Q: What does PET-MAD-S 1.6 (machine-learned potential) give for SrCuSb (space group P63/mmc) (+2% biaxial strain in the (0001) plane)?
A: The average volume per atom is 26.8 Å^3/atom.